Simulation summary

hybrid DFT (HSE06) run on indium vanadate-III finished: calculated electronic band gap = 4.66 eV
PBE0 run on tetragonal LiHg2BSe4 (I-4, no. 82), -3% biaxial strain in the (001) plane finished: calculated electronic band gap = 2.42 eV
hybrid DFT (HSE06) run on tetragonal Ag2TeBr4I2 (I4/m, no. 87) finished: calculated electronic band gap = 1.09 eV
hybrid DFT (HSE06) run on tetragonal CaGa3Al (I4mm, no. 107), on the lattice of BaGa3Al finished: calculated electronic band gap = 0.00 eV
r²SCAN+rVV10 run on rhombohedral InGa3PAs3 (R3m, no. 160) finished: calculated electronic band gap = 0.52 eV
DD-RSH-CAM run on tetragonal NaCdPO4 (sodium cadmium phosphate) (I-4, no. 82), +3% biaxial strain in the (100) plane, other dimensions held finished: calculated electronic band gap = 7.70 eV
hybrid DFT (HSE06) run on PdPt2As2 (R-3m) finished: calculated electronic band gap = 0.00 eV
DFT (r2SCAN) run on NaGeSb (P63mc), +2% biaxial strain in the (0001) plane, other dimensions held (remark: doubtful: the gap is so narrow that the bands may be crossed or inverted) finished: calculated electronic band gap = 0.13 eV
DFT (PBEsol) run on ZnBiTe (Pmn21), on the lattice of NiBiTe finished: calculated electronic band gap = 0.00 eV
DFT (r2SCAN) run on Li3N (Pm-3m), -1.5% uniaxial strain along [001] finished: calculated electronic band gap = 1.14 eV [measured: unstrained Li3N (P6/mmm): band gap 2.2 eV (300 K)]
hybrid DFT (HSE06) run on tetragonal AuAg3 (I4/mmm, no. 139), -3% biaxial strain in the (001) plane, other dimensions held finished: calculated electronic band gap = 0.00 eV
SOGGA run on tetragonal DyYV2O8 (I-4m2, no. 119) finished: calculated electronic band gap = 0.00 eV